DFT results

| formula | symmetry | theory | result |
|---|---|---|---|
| TlScSn2Cl8 | P-1 | r2SCAN+rVV10 | energy above the convex hull 35 meV/atom; cohesion energy 3.63 eV/atom; calculated density 3.95 g/cc; formation enthalpy with spin-orbit coupling -1.607 eV/atom |
| Bi1 O4 Rb2 Tl1 | I-4 | r2SCAN shifted to the HSE06 gap + spin-orbit coupling | n(E ⊥ c) at 589 nm 3.00; real part of the refractive index for E ∥ c at 589 nm 2.89 |
| Cd1 Cl8 In2 U1 | P2/m | r2SCAN+U | electron effective mass for density of states calculations 13 m_e; conduction band effective density of states Nc at 300 K 1.2e+21 cm^-3; splitting between the lowest CB and the next like-spin CB 0.37 eV; spin splitting between the conduction band edges 1.07 eV; hole effective mass 1.5 m_e; m*_DOS,h 1.1 m_e |
| Ba1 Mo6 Te6 | P-6 | r2SCAN+rVV10 | computed band gap Eg 0.0 eV |
| LaPt4CuGa2 | R-3m | r2SCAN | reflectance at 450 nm 51 %; reflectance at 550 nm 57 %; reflectance at 633 nm 66 %; reflectance at 650 nm 66 % |
| C2 Sc1 Sn2 Zr3 | P3m1 | r2SCAN | G 83.9 GPa; Young's modulus E 206 GPa; ν 0.23; calculated density 6.65 g/cc; bulk modulus under hydrostatic loading 127 GPa; elastic anisotropy (universal index) 0.01 |
| Ag6 Mg5 Zn1 | Immm | r2SCAN | mean Bader charge on magnesium atoms 1.56 e; mean Bader charge on silver atoms -1.32 e; mean Bader charge on zinc atoms 0.15 e |
| Li1 Na3 S6 U2 | C2/m | r2SCAN | DOS at EF 0.18 per eV per atom |